Computed values

Formula  Space group  Functional  Result
Ca2 Li1 Sc1 Te4  P2/m  r2SCAN+rVV10  electron effective mass me* along the b direction 0.29 mₑ; effective electron mass m*e (∥ [101]) 0.39 mₑ; effective electron mass m*e (∥ [10−1]) 7.7 mₑ
Co1 Cr1 O6 W1  P42nm  r2SCAN+U  in-plane electron effective mass m*ab 1.1 mₑ; electron effective mass along the c axis 1.3 mₑ
Nb4 P2 S21  C2  r2SCAN+rVV10  electron effective mass me* along the b direction 2.0 mₑ; electron effective mass along the a axis 17 mₑ; effective mass of electrons along the ab-plane normal 34 mₑ
F6 Pt1 Rb2  P-3m1  r2SCAN meta-GGA  in-plane electron effective mass m*ab 3.8 mₑ
Co1 Ga1 Nd3 S7  P63  r2SCAN meta-GGA  electron effective mass along the c axis 3.6 mₑ
F1 H2 O2 Sm1  P21/m  r2SCAN meta-GGA  electron effective mass at 18° from the normal to the ab plane 0.61 mₑ; electron effective mass me* along the b direction 0.62 mₑ; electron effective mass me* at 18° from a 0.76 mₑ
C7H15ClN2O4  P1  r2SCAN+rVV10  me* (21° from [111]) 0.65 mₑ; me* (20° from [11−1]) 0.77 mₑ; me* (9° from [1−10]) 1.0 mₑ
BaV2O4(SeO3)2·H2O  P21/c  r2SCAN meta-GGA  electron effective mass me* along the b direction 0.63 mₑ; electron effective mass along the a axis 25 mₑ
Ba1 Se4 Sr1 Ti1  P21/m  r2SCAN+rVV10  electron effective mass me* along the b direction 0.95 mₑ; effective mass mn* for electrons 2° away from the c axis 1.3 mₑ; electron mass in a direction 2° away from the perpendicular to the b–c plane 11 mₑ
Mo1 N4 Sr2 Zn1  Pmmn  r2SCAN meta-GGA  electron effective mass me* along the b direction 0.63 mₑ; electron effective mass along the a axis 0.70 mₑ; electron effective mass along the c axis 3.3 mₑ
Ca1 Cd2 F6  P42/mnm  r2SCAN meta-GGA  in-plane electron effective mass m*ab 0.55 mₑ; electron effective mass along the c axis 0.52 mₑ
ordered Mg0.2Cd0.8Se  I-4  r2SCAN+rVV10  in-plane electron effective mass m*ab 0.14 mₑ; electron effective mass along the c axis 0.14 mₑ
Cd1 Na4 P2  R-3m  r2SCAN+rVV10  in-plane electron effective mass m*ab 0.29 mₑ; electron effective mass along the c axis 0.17 mₑ
F1 O2 W1  Pc  r2SCAN+U  effective mass of electrons along the ab-plane normal 0.21 mₑ; electron effective mass me* along the b direction 1.8 mₑ; electron effective mass along the a axis 1.9 mₑ
Ag2 Ba1 F2 Sr1 Te2  P4mm  r2SCAN meta-GGA  in-plane electron effective mass m*ab 0.27 mₑ; electron effective mass along the c axis 0.37 mₑ
Ag5 F8 Na1  C2  r2SCAN meta-GGA  electron effective mass me* along the b direction 6.8 mₑ; effective mass mn* for electrons 2° away from the c axis 10 mₑ; electron mass in a direction 2° away from the perpendicular to the b–c plane 12 mₑ
Cs2 F1 O1 Rb1  Cmcm  r2SCAN+rVV10  electron effective mass along the c axis 0.38 mₑ; electron effective mass along the a axis 0.47 mₑ; electron effective mass me* along the b direction 0.49 mₑ
FrCuH4  C2/m  r2SCAN meta-GGA  effective mass mn* for electrons 17° away from the c axis 0.45 mₑ; electron mass in a direction 17° away from the perpendicular to the b–c plane 2.0 mₑ; electron effective mass me* along the b direction 2.1 mₑ
F8 Rb1 Sn2 V1  P-1  r2SCAN+U+rVV10  me* (13° from [1−10]) 14 mₑ; electron effective mass me* at 23° from a 44 mₑ
low-temperature clinopyroxene LiVSi2O6  -  r2SCAN+U  electron effective mass me* along the b direction 33 mₑ; me* (7° from [101]) 40 mₑ
Fe1 Ni1 S4  P21/c  r2SCAN meta-GGA  electron effective mass me* along the b direction 1.2 mₑ; me* (20° from [101]) 1.2 mₑ; me* (20° from [10−1]) 1.6 mₑ
C12H12NaO12Sm  C2221  r2SCAN+rVV10  electron effective mass along the c axis 1.8 mₑ; electron effective mass along the a axis 3.4 mₑ
C9H20N2O4  Cmc21  r2SCAN+rVV10  electron effective mass along the c axis 9.1 mₑ; electron effective mass me* along the b direction 16 mₑ; electron effective mass along the a axis 29 mₑ
Ag2MnP2S6  C2/c  r2SCAN+rVV10  electron effective mass me* along the b direction 0.34 mₑ; electron effective mass along the a axis 0.43 mₑ; effective mass of electrons along the ab-plane normal 9.2 mₑ